First-principles data

According to r2SCAN with independent particles and HSE06's gap, where absorption reaches 1 per μm, RbLuO2 (R-3m) (gap: HSE06, wavelength: 589, thickness: 500) (remark: by direct transitions alone, 0.13 eV above the indirect gap) has a photon energy at which the absorption coefficient reaches 1 μm⁻¹ of 5.16 eV.